First-principles data

- bixbyite In2O3 [Ia-3], Te on O's site, net spin 1 μB at charge +3 and 0 μB at charge +2, in a metastable form at charge +2: r2SCAN meta-GGA (remark: it has rearranged away from the named sites; one charge is never the lowest (negative U); from an extrapolated curve; such values missed their lab check) relaxation energy (charge +2, from the geometry of charge +3) 0.72 eV, Huang Rhys factor (charge +2, from the geometry of charge +3) 32
- wurtzite GaN, vacancy-Mg pair (V_Ga–Mg_Ga), M_tot = 2 μ_B at q = 0, M_tot = 3 μ_B at q = -1, metastable state at q = 0: r2SCAN meta-GGA (remark: may be a broken-symmetry spin state; the spin is unsure; such values missed their lab check) relaxation energy (charge 0, from the geometry of charge -1) 0.30 eV, Huang Rhys factor (charge 0, from the geometry of charge -1) 6.9, effective phonon energy (charge 0, along the 0/-1 configuration coordinate) 30 meV, relaxation energy (charge -1, from the geometry of charge 0) 0.31 eV, Huang Rhys factor (charge -1, from the geometry of charge 0) 7.0, effective phonon energy (charge -1, along the 0/-1 configuration coordinate) 31 meV
- InGaZnO₄ [P2/m], vacancy-Al pair (V_In–Al_Zn), ordered cation arrangement, at the In site with 6 O nearest neighbours, mean distance 2.19 Å, net magnetization 1 μB in charge state -1 and 0 μB in charge state -2: r2SCAN meta-GGA (remark: from an extrapolated curve; such values missed their lab check) relaxation energy (charge -1, from the geometry of charge -2) 0.44 eV, Huang Rhys factor (charge -1, from the geometry of charge -2) 11
- rutile SnO₂ [P4₂/mnm], Ca-for-Sn substitution, net spin moment: 3 μB for charge +1, 2 μB for charge 0: r2SCAN meta-GGA (remark: the spin is unsure; a lower electronic state was found; one charge would lose its carrier to a band; such values missed their lab check) relaxation energy (charge +1, from the geometry of charge 0) 0.32 eV, Huang Rhys factor (charge +1, from the geometry of charge 0) 6.2, effective phonon energy (charge +1, along the +1/0 configuration coordinate) 16 meV, relaxation energy (charge 0, from the geometry of charge +1) 0.39 eV, Huang Rhys factor (charge 0, from the geometry of charge +1) 10, effective phonon energy (charge 0, along the +1/0 configuration coordinate) 16 meV
- zinc-blende SiGe [F-43m], vacancy of Ge next to a vacancy of Ge, an ordered alloy, net spin 0 μB at charge 0 and 1 μB at charge -1: HSE06 hybrid DFT (remark: the same atoms are lower as another defect; the spin is unsure; may be a broken-symmetry spin state; such values missed their lab check) relaxation energy (charge 0, from the geometry of charge -1) 0.15 eV, Huang Rhys factor (charge 0, from the geometry of charge -1) 9.0, effective phonon energy (charge 0, along the 0/-1 configuration coordinate) 16 meV, relaxation energy (charge -1, from the geometry of charge 0) 0.21 eV, Huang Rhys factor (charge -1, from the geometry of charge 0) 11, effective phonon energy (charge -1, along the 0/-1 configuration coordinate) 19 meV
- baddeleyite-type HfO₂, vacancy-S pair (V_O–S_O), at O sites with 3 Hf neighbors (average 2.08 Å) and 3 Hf neighbors (average 2.08 Å), spin moment 1 μB in the +1 charge state and 0 μB in the 0 charge state, with the 0 charge state in a metastable structure: HISS (remark: such values missed their lab check) relaxation energy (charge +1, from the geometry of charge 0) 1.01 eV, Huang Rhys factor (charge +1, from the geometry of charge 0) 35, effective phonon energy (charge +1, along the +1/0 configuration coordinate) 23 meV, relaxation energy (charge 0, from the geometry of charge +1) 0.93 eV, Huang Rhys factor (charge 0, from the geometry of charge +1) 33, effective phonon energy (charge 0, along the +1/0 configuration coordinate) 22 meV
- ordered Hf₀.₅Zr₀.₅O₂ [Pc], interstitial N atom, net spin moment: 1 μB for charge -2, 0 μB for charge -3: DD-r2SCAN (remark: one charge is never the lowest (negative U); the same atoms are lower as another defect; such values missed their lab check) relaxation energy (charge -2, from the geometry of charge -3) 1.52 eV, Huang Rhys factor (charge -2, from the geometry of charge -3) 46, effective phonon energy (charge -2, along the -2/-3 configuration coordinate) 29 meV, relaxation energy (charge -3, from the geometry of charge -2) 1.70 eV, Huang Rhys factor (charge -3, from the geometry of charge -2) 47, effective phonon energy (charge -3, along the -2/-3 configuration coordinate) 32 meV
- zinc-blende GaAs, H-vacancy pair (Hᵢ–V_Ga), net spin moment: 1 μB for charge -1, 0 μB for charge -2: DD-r2SCAN (remark: such values missed their lab check) relaxation energy (charge -1, from the geometry of charge -2) 0.10 eV, Huang Rhys factor (charge -1, from the geometry of charge -2) 7.5, effective phonon energy (charge -1, along the -1/-2 configuration coordinate) 13 meV, relaxation energy (charge -2, from the geometry of charge -1) 0.14 eV, Huang Rhys factor (charge -2, from the geometry of charge -1) 9.2, effective phonon energy (charge -2, along the -1/-2 configuration coordinate) 14 meV
- 4H-SiC, O-C pair (Oᵢ–Cᵢ), M_tot = 0 μ_B at q = 0, M_tot = 1 μ_B at q = -1, metastable state at q = 0: HSE06 hybrid DFT (remark: such values missed their lab check) relaxation energy (charge 0, from the geometry of charge -1) 0.47 eV, Huang Rhys factor (charge 0, from the geometry of charge -1) 6.2, effective phonon energy (charge 0, along the 0/-1 configuration coordinate) 71 meV, relaxation energy (charge -1, from the geometry of charge 0) 0.49 eV, Huang Rhys factor (charge -1, from the geometry of charge 0) 6.1, effective phonon energy (charge -1, along the 0/-1 configuration coordinate) 76 meV
- tetragonal SrTiO₃, Cr-for-Ti substitution, net spin moment: 0 μB for charge +2, 1 μB for charge +1: HISS (remark: the same atoms are lower as another defect; depends on the cell's size; may include a distortion of the host itself; such values missed their lab check) relaxation energy (charge +2, from the geometry of charge +1) 1.07 eV, Huang Rhys factor (charge +2, from the geometry of charge +1) 22, effective phonon energy (charge +2, along the +2/+1 configuration coordinate) 40 meV, relaxation energy (charge +1, from the geometry of charge +2) 1.10 eV, Huang Rhys factor (charge +1, from the geometry of charge +2) 25, effective phonon energy (charge +1, along the +2/+1 configuration coordinate) 36 meV